SiO2(101) (α-cristobalite, 4.9 single silanols/nm²), band of the torsion of OH bonded to Si (mixed with the C-O stretch of O bonded to Al and C; the lower in wavenumber of 2 such; one mode per cell) at the reacting site after the step O-SiMe3* + AlMe2(OiPr) → O-AlMe(OiPr)* + SiMe4 (earlier: SiMe3(NMe2) binds at O-H and loses NMe2 as HNMe2), supercell cross-section 1.6 nm² | PBEsol (remark: not checked against measurements; the product may have lower forms) | IR intensity per cell with the field normal to the surface: 1.6 km/mol
adsorbate-free Ru(0001), band of the symmetric W-F stretch of F bonded to Ru and W (one mode per cell) at the reacting site before the step WF5* → WF4* + F* (earlier: WF6 dissociates at its bond to F), supercell cross-section 1.0 nm² | rev-vdW-DF2 (remark: not checked against measurements) | IR intensity per cell with the field normal to the surface: 4.9 km/mol
clean (-111) surface of ZrO2 in the monoclinic phase, band of the Si-O stretch of O bonded to Si and two Zr (mixed with the skeletal bend at Si bonded to three C and O; one mode per cell) at the reacting site after the step SiMe3(NMe2) → SiMe3* + NMe2*, supercell cross-section 1.3 nm² | rev-vdW-DF2 (remark: not checked against measurements; the product may have lower forms) | IR intensity per cell with the field normal to the surface: 120 km/mol
dimerized Si(100) slab (2×1 reconstruction, one terminal H per dimer atom), band of the antisymmetric C-H stretch of CH3 bonded to C (2 modes per cell) at the reacting site after the step Si-H* + Si(nPr)Cl3 → Si-Si(nPr)Cl2* + HCl, supercell cross-section 1.2 nm² | PBEsol (remark: not checked against measurements; the product may have lower forms) | IR intensity per cell with the field normal to the surface: 11 km/mol
surface-hydroxylated α-Al2O3(0001) with bridge-bonded OH at an areal density of 15.3 nm⁻², band of the scissor of CH2 bonded to C and Ru (one mode per cell) at the reacting site after the step Ru(dmbd)(CO)3 → Ru(dmbd)(CO)2* + CO (dmbd = 2,3-dimethylbutadiene), supercell cross-section 1.4 nm² | rev-vdW-DF2 (remark: not checked against measurements; the product may have lower forms) | IR intensity per cell with the field normal to the surface: 1.8 km/mol
adsorbate-free Mo(110), band of the in-plane vibration of H bonded to three Mo (the lower in wavenumber of 2 such; one mode per cell) at the reacting site after the step C5H5* → C5H4* + H* (earlier: Cp is adsorbed alone), supercell cross-section 1.1 nm² | rev-vdW-DF2 (remark: not checked against measurements; the product may have lower forms) | IR intensity per cell with the field normal to the surface: 0.2 km/mol
β-Si3N4(0001) with surface densities of 6.0 nm⁻² for NH2 and 6.0 nm⁻² for NH, band of the Mo-N stretch of N bonded to two C and Mo (mixed with the skeletal bend at C bonded to three C and N; the lower in wavenumber of 2 such; one mode per cell) at the reacting site after the step N-H* + Mo(NtBu)2(NMe2)2 → N-Mo(NtBu)2(NMe2)* + HNMe2, supercell cross-section 1.5 nm² | r2SCAN+rVV10 (remark: not checked against measurements; the product may have lower forms; less sure, as it couples to atoms that were held) | IR intensity per cell with the field normal to the surface: 0.4 km/mol
hydroxylated monoclinic HfO2(-111), with 2.3 terminal OH and 2.3 bridging OH per nm², band of the umbrella of CH3 bonded to In (2 modes per cell) at the reacting site after the step O-H* + InMe3 → O-InMe2* + CH4, 1.3 nm² cell | PBEsol (remark: not checked against measurements; another conformer than in r2SCAN+rVV10; noisy force constants; the product may have lower forms; rough, from few k-points) | infrared intensity per cell, sum of the two in-plane polarizations: 0.1 km/mol
AlN(10-10) surface with each top-layer Al capped by one OH and each top-layer N by one H, band of the torsion of OH bonded to Al (one mode per cell) at the reacting site after the step O-H* + SiMe3(NMe2) → O-SiMe3* + HNMe2, supercell cross-section 0.9 nm² | PBEsol (remark: not checked against measurements; the product may have lower forms; less sure, as it couples to atoms that were held; rough, from few k-points) | infrared intensity per cell, sum of the two in-plane polarizations: 76 km/mol
amorphous InGaZnO4 with 6.9 OH per nm², band of the Zr-O stretch of O bonded to two Zn and Zr (mixed with the symmetric Zn-O stretch of O bonded to two Zn and Zr; one mode per cell) at the reacting site after the step O-ZrCl3* + H2O → O-ZrCl2(OH)* + HCl (earlier: ZrCl4 binds at O-H and loses Cl as HCl), 1.2 nm² cell | r2SCAN+rVV10 (remark: not checked against measurements; one small patch, and a learned potential made the glass; other bonds also changed, which the equation doesn't show; the product may have lower forms) | IR intensity per cell with the field normal to the surface: 120 km/mol
adsorbate-free Ir(111), band of the antisymmetric Mo-F stretch of F bonded to Mo (the higher in wavenumber of 2 such; one mode per cell) at the reacting site after the step MoF6 → MoF5* + F*, supercell cross-section 1.0 nm² | r2SCAN+rVV10 (remark: not checked against measurements; the product may have lower forms) | IR intensity per cell with the field normal to the surface: 12 km/mol
adsorbate-free Rh(111), band of the rock of CH3 bonded to Al and Rh (the lower in wavenumber of 2 such; one mode per cell) at the reacting site after the step AlMe3 → AlMe2* + Me*, supercell cross-section 1.0 nm² | PBEsol (remark: not checked against measurements; the product may have lower forms) | IR intensity per cell with the field normal to the surface: 1.9 km/mol